DFT results

| crystal | case | method | remark | energy of the bulk counterpart under the same strain above the strain-free bulk P21/c phase [meV per cation] |
|---|---|---|---|---|
| T-phase (P42/nmc) ZrO2 (112) film with 8 layers of metal ions and vacuum on both sides | indexed on a 3.6 × 3.6 × 5.2 Å cell, at +3% biaxial strain, bare | PBEsol on r²SCAN+rVV10 geometries | not checked against measurements | 129.9 |
| Pca2_1 HfO2 (101) slab in vacuum (8 cation layers) | polar axis c, at -1.5% biaxial strain, bare, faces named by its polarization as cut | one-shot HSE06 on r²SCAN+rVV10 orbitals and geometries | not checked against measurements | 94.5 |
| T-phase (P42/nmc) Hf0.5Zr0.5O2 (110) film with 6 layers of metal ions and vacuum on both sides | indexed on a 3.6 × 3.6 × 5.2 Å cell, Hf and Zr in alternate planes, at +1.5% biaxial strain, bare, held to its symmetry | r²SCAN on r²SCAN+rVV10 geometries | not checked against measurements | 125.6 |